Calculated properties

According to r2SCAN, SiO2 (Cc) has a net moment of 0.0 μB/atom.